{"formula": "SrSi", "sg": "Cmcm", "xc": "rev-vdW-DF2", "calculated VBM–CBM gap [eV]": 0.00}
{"formula": "ZnCd2MgTe2Se2", "sg": "P1", "xc": "PBE0@PBE", "calculated VBM–CBM gap [eV]": 2.61}
{"formula": "MnSb", "case": "(11-20) film, about 8 Å thick, with Pt for the outermost Mn", "xc": "r2SCAN meta-GGA", "calculated VBM–CBM gap [eV]": 0.00}
{"formula": "ZnMg4Cd3S5Se3", "sg": "Cm", "xc": "DFT (PBE)", "calculated VBM–CBM gap [eV]": 1.76}